Simulation summary

## lead tetrafluoride (PbF4) (I4/mmm, tetragonal), (001) face, outermost layer F, subsurface PbF2
r2SCAN+rVV10 results
calculated gap at face: 2.68 eV